{"formula": "AgCuCr2Se4", "sg": "Cm", "xc": "DFT (LDA)", "enthalpy of formation [eV/atom]": -0.20}
{"formula": "indium gallium yttrium nitride InGa2YN4", "sg": "P-42m, no. 111", "xc": "DFT (LDA)", "cell volume per atom [Å³/atom]": 13.5}
{"formula": "SiGe5N8", "sg": "Pm", "case": "-2.4% biaxial strain in the (001) plane", "xc": "DFT-PBEsol", "average in-plane normal stress (+ tensile, − compressive) [GPa]": -9.194}
{"formula": "Ir2PtPdSi4", "sg": "Pm", "xc": "SevenNet-l3i5 (machine-learned potential)", "enthalpy of formation [eV/atom]": -0.66}